Computed values

crystal; space group; case; method; result
orthorhombic AgGaIn; Ima2, orthorhombic; in the AgInSn lattice; r²SCAN; "N(E) within ~0.2 eV of E_F 0.417 states/eV per atom; Drude plasma energy ħω_p averaged over directions 6.919 eV; ρ × λ (directional average) 11.05 10⁻¹⁶ Ω m²"
tetragonal CuGe2PdSc; I-4m2, tetragonal; (001)-plane biaxial strain: -1.2%; HSE06; "N(E) within ~0.2 eV of E_F 0.283 states/eV per atom; energy difference ΔE with respect to the unstrained lattice 1.619 meV atom⁻¹; half-trace of the in-plane stress tensor (compression negative) -1.649 GPa"
tetragonal AlMoNbTi; P4mm, tetragonal; under +5.4% shear between [001] and [110]; r²SCAN+SOC; "N(E) within ~0.2 eV of E_F 0.454 states/eV per atom; ⟨v_F⟩ 3.010 10⁵ m/s; energy difference ΔE with respect to the unstrained lattice 11.46 meV atom⁻¹; shear stress σ_s 4.065 GPa"
cubic Hf2PdRu; Fm-3m, cubic; -; r²SCAN; "N(E) within ~0.2 eV of E_F 0.682 states/eV per atom; ⟨v_F⟩ 5.235 10⁵ m/s; Drude plasma energy ħω_p averaged over directions 5.541 eV; ρ × λ (directional average) 8.999 10⁻¹⁶ Ω m²"
orthorhombic AsBGaSb; Pmm2, orthorhombic; -; r²SCAN-L; N(E) within ~0.2 eV of E_F 0.031 states/eV per atom
trigonal Se2SnTe2W; P3m1, trigonal; -; LDA+SOC; N(E) within ~0.2 eV of E_F 0.307 states/eV per atom
tetragonal CuRuTa; I4mm, tetragonal; -; PBEsol; "N(E) within ~0.2 eV of E_F 0.563 states/eV per atom; ⟨v_F⟩ 1.933 10⁵ m/s; G_VRH 75.30 GPa; Hill-averaged Young's modulus 204.0 GPa; elastic stiffness coefficient c11 284.2 GPa; elastic stiffness coefficient c12 244.8 GPa"
cubic AlMgSrZn; F-43m, cubic; at 1.5 GPa; PBEsol+SOC; N(E) within ~0.2 eV of E_F 0.332 states/eV per atom
hexagonal molybdenum phosphide; -; (0001)-plane biaxial strain: +0.5%; LDA; "N(E) within ~0.2 eV of E_F 0.422 states/eV per atom; ⟨v_F⟩ 5.859 10⁵ m/s"
TaW2Cr; Imm2; -; optPBE-vdW; "N(E) within ~0.2 eV of E_F 0.452 states/eV per atom; ⟨v_F⟩ 6.384 10⁵ m/s"
orthorhombic AlV2; Cmcm, orthorhombic; (010)-plane biaxial strain: +1%; r²SCAN; "N(E) within ~0.2 eV of E_F 0.843 states/eV per atom; energy difference ΔE with respect to the unstrained lattice 1.608 meV atom⁻¹; half-trace of the in-plane stress tensor (compression negative) 1.756 GPa"
trigonal Se2Te2TiZr; P3m1, trigonal; -; rVV10; "N(E) within ~0.2 eV of E_F 0.381 states/eV per atom; G_VRH 19.49 GPa; Hill-averaged Young's modulus 48.68 GPa; elastic stiffness coefficient c11 81.59 GPa; elastic stiffness coefficient c12 20.70 GPa; elastic stiffness coefficient c13 14.06 GPa"